According to transition-state theory on rev-vdW-DF2 with r²SCAN+rVV10's prefactor, Cl_1 on clean GaN(10-10) (remark: the same calculation in r2SCAN+rVV10 missed its lab check on barriers) has a k_hop,2 per path, second-easiest direction (T = 25 °C) of 1.9e-10 s⁻¹, a k_hop,2 per path, second-easiest direction (T = 100 °C) of 6.2e-06 s⁻¹, a k_hop,2 per path, second-easiest direction (T = 250 °C) of 0.86 s⁻¹ and a k_hop,2 per path, second-easiest direction (T = 400 °C) of 610 s⁻¹.
At the transition-state theory on r²SCAN+rVV10 with rev-vdW-DF2's prefactor level, Ga/β-Mo2N(001) (single adatom, clean surface) (remark: this method missed its lab check on barriers; the slab's magnetism may be an artefact) shows an adatom hop rate per path along the easy diffusion direction at 25 °C of 0.0054 s⁻¹, an adatom hop rate per path along the easy diffusion direction at 100 °C of 5.6 s⁻¹, an adatom hop rate per path along the easy diffusion direction at 250 °C of 15000 s⁻¹ and an adatom hop rate per path along the easy diffusion direction at 400 °C of 1.2e+06 s⁻¹.
According to r²SCAN+rVV10, the band of the Si-O stretch of OH bonded to Hf and Si (one mode per cell) at the reacting site after the step Hf-O-H* + SiH3(NiPr2) → Hf-O-SiH3* + HNiPr2 (earlier: HfCl4 binds at O-H and loses Cl as HCl, then H2O replaces the grafted group's Cl with OH, releasing HCl (three times)) on α-cristobalite SiO2(101) with 4.9 single silanols per nm² (1.6 nm² cell) (remark: the product may have lower forms) has an average interatomic distance in the bonds that stretch of 1.669 angstrom and a k∥ (Cartesian, interatomic, along the bond) of 19.9 eV/Å².
According to DD-PBE0 on r²SCAN+rVV10 geometries, perovskite SrZrO3 with 1 Bi for Sr and 1 Li for Sr in 8 formula units (lowest arrangement found, stress-free, space group Pm) (remark: not checked against measurements) has a computed VBM–CBM gap of 5.48 eV.
According to PBEsol ΔSCF on r²SCAN geometries, a Si atom (bonded to 3 O at 1.66 to 1.74 Å and 1 Ti at 2.78 Å; 1.2 Å from the defect's centre; 2.6 Å into the amorphous SiO2 from the electrode's outer plane) at an O vacancy (1.9 Å into the amorphous SiO2 from the electrode's outer plane) in a stack of TiN(001)/a-SiO2/TiN(001) stack with 1.7 extra O atoms per nm² (remark: atoms' shifts narrowly missed their lab check; one small model of the interface; the oxide's binding energies are probably too high) has a Si 2p BE (vs. EF, calibrated to one measured line) of 101.42 eV.
At the HSE06 on r²SCAN geometries level, a Zn atom (bonded to 4 O at 1.98 to 2.07 Å) in amorphous In-Zn oxide (In:Zn = 1:5) (defect-free, quenched sample 5) (remark: such values missed their lab check; a learned potential made the glass) shows a ⁶⁷Zn C_Q of 20.1 MHz.
According to r²SCAN ΔSCF, O-site F complexed with Hf-site Ti in hafnium orthosilicate (I4_1/amd, tetragonal) (charge +1, atom: F with 1 Si at 1.66 Å and 1 Hf at 2.22 Å, part of the defect) (remark: such values missed their lab check, which had only other elements) has a F 1s BE shift referenced to the fluorine-on-oxygen defect with charge +1 of -0.26 eV, a F 1s initial-state CLS vs. F_O (q = +1) of -0.32 eV and a F 1s XPS shift due to final-state effects (referenced to fluorine substituting for oxygen in the +1 charge state) of 0.06 eV.
According to PBEsol on HSE06 geometries, Fe on Ge's site in diamond-cubic Ge (Fd-3m) (at the measured lattice, charge -2, spin 2, about D2d symmetry, nucleus: Ge with 4 Ge at 2.44 to 2.45 Å, 7.99 Å from the atom with the most spin, mean of 4 alike) (remark: another electronic state than HSE06's; the isotropic part lacks core polarization) has a ⁷³Ge isotropic HF parameter a of -1.54 MHz and an anisotropic ⁷³Ge hyperfine coupling constant b (A∥ = a + 2b) of -0.10 MHz.
At the r²SCAN+rVV10 level, one He atom on free-standing monolayer 1H-MoS2 with O in place of one S of the upper face (remark: r2SCAN+rVV10 missed its lab check on the few such cases measured) shows an energy of the penetration transition state with respect to the free gas of 5.46 eV, a physisorption adsorption energy at the upper-surface minimum, negative if favorable of -0.019 eV and an upper-side well-to-transition-state barrier for passage through the sheet of 5.48 eV.
At the dielectric-dependent range-separated hybrid r²SCAN level, Br adatom on free-standing monolayer 2H-MoTe2 (remark: such values missed their lab check) shows a (+1/0) donor level above the valence band of 0.42 eV, a (+1/0) donor level below the conduction band of 1.49 eV, a charge-state transition energy E(+1/0) on the absolute vacuum scale of -4.98 eV, a (0/−1) acceptor level above the valence band of 0.85 eV, a (0/−1) acceptor level below the conduction band of 1.05 eV and a charge-state transition energy E(0/-1) on the absolute vacuum scale of -4.55 eV.
According to r²SCAN+rVV10, the reaction Cl* + H* → HCl(g) (recombinative desorption) at two top atoms that face each other across a trough (Ga-Cl and P-H) on otherwise bare GaP(110) surface (simulation cell of area 1.25 nm²) (remark: not checked against measurements) has an energy of reaction including desorption of the gaseous product of 1.39 eV, a ΔE to the adsorbed products (before desorption) of 1.02 eV and an energy cost of releasing the product molecule from the surface into the gas phase of 0.37 eV.
According to r²SCAN ΔSCF on r²SCAN+rVV10 geometries, an O atom (in Cl2MoO2; bonded to Mo, and to Si of the surface) of reacted MoO2Cl2 (turned into BrCl2MoO2 (with Br from the slab, on Si)) on Si(100)-(2×1), with one Br on each dimer atom (coverage 0.85 per nm²) (remark: not checked against measurements; other products may be lower; less sure, as electrons probably drifted into a level that the hole pulls down) has a chemical shift ΔEb of the oxygen 1s binding energy relative to oxygen bonded to molybdenum in MoO2Cl2 vapour of -2.12 eV and a final-state term of ΔBE(O 1s) vs. gas-phase MoO2Cl2 (reference O bonded to Mo) of -2.03 eV.
According to r²SCAN, scandium trialuminide (Pm-3m, cubic) (L12 structure, hydrostatic tension of 2 GPa held constant, [111] uniaxial tension, other stresses relaxed, stress and strain zeroed at the hydrostatic state) has a relative change in volume ΔV/V0 under 1% tensile strain of 0.7 %, a relative change in volume ΔV/V0 under 2.5% tensile strain of 1.8 %, a relative change in volume ΔV/V0 under 5% tensile strain of 3.7 %, a relative change in volume ΔV/V0 under 7.5% tensile strain of 5.6 %, a relative change in volume ΔV/V0 under 10% tensile strain of 7.6 % and a relative change in volume ΔV/V0 under 12.5% tensile strain of 9.9 %.
At the rev-vdW-DF2 level, the CH3OH* → CH3O* + H* reaction on toluene-precovered (1.1 toluene/nm²) Mo(110) (A = 1.75 nm²) shows an O–H distance in the transition state, breaking bond of 1.19 angstrom, a ν_imag of the transition state (magnitude, slab frozen) of 1124 cm-1, a q_ads(TS), net Bader charge of -0.39 e and a zero-point energy contribution to the forward activation barrier of -0.18 eV.
According to r²SCAN+rVV10, (001)-oriented polar orthorhombic HfO2 (space group Pca2_1) between short-circuited titanium-terminated TiC(111) electrodes (8 cation planes thick, rock-salt TiC strained to fit the film, abrupt single-domain model, polarization counted from cubic fluorite, at the interface that the polarization points away from) (remark: not checked against measurements; the film became distorted at an interface) has an interplanar distance from the film's interfacial cation layer to the nearest electrode plane of 2.82 angstrom, a buckling of the interfacial electrode plane of 0.15 angstrom, an areal Bader charge density of the nearer half of the electrode of 6.30 e/nm², a mean Bader charge q_Bader of the film's outermost O of -1.38 e and a greatest out-of-plane protrusion of the film's O atoms past its interfacial cation layer of 1.65 angstrom.
At the binary-encounter-Bethe (BEB) theory on G0W0 levels//ωB97X-D3(BJ) level, gaseous SbCl3(py) (name: trichloro(pyridine)antimony) (remark: not checked against measurements) shows a total ionization cross section at an incident electron energy of 10 eV of 0.0679 Å², a total ionization cross section at an incident electron energy of 12 eV of 1.26 Å², a total ionization cross section at an incident electron energy of 15 eV of 5.02 Å², a total ionization cross section at an incident electron energy of 20 eV of 11.5 Å², a total ionization cross section at an incident electron energy of 30 eV of 20.5 Å² and a total ionization cross section at an incident electron energy of 50 eV of 27.3 Å².